At the r2SCAN meta-GGA level, a C–In defect pair (C_O–In_Hf) in monoclinic hafnia (net charge +3, at the O lattice position having 3 Hf atoms 2.04 to 2.14 Å away) shows an O Bader charge (one atom, 2.9 Å from the defect center) of -1.33 e, a Hf Bader charge (one atom, 3.0 Å from the defect center) of 2.62 e, an O Bader charge (one atom, 3.2 Å from the defect center) of -1.29 e, an O Bader charge (one atom, 3.4 Å from the defect center) of -1.30 e, an O Bader charge (one atom, 3.5 Å from the defect center) of -1.37 e and a Hf Bader charge (one atom, 3.5 Å from the defect center) of 2.61 e.